Calculated properties

At the PBE level, tetragonal TiCrN2 (P4/mmm, tetragonal) shows a density of electronic states g(E) within roughly 0.2 eV on either side of the Fermi level of 0.331 states/eV per atom, an average v_F of 5.636 10⁵ m/s, a spin polarization near the Fermi level of -11.05 % and a largest local spin magnetic moment μ_spin of 2.312 Bohr magnetons.